Calculated properties

With r2SCAN+rVV10, we obtain for Cd4TeSe3 [P-43m] a Cd-projected ⟨ωph⟩ of 98 cm^-1, a Te-projected ⟨ωph⟩ of 113 cm^-1 and a Se-projected ⟨ωph⟩ of 145 cm^-1.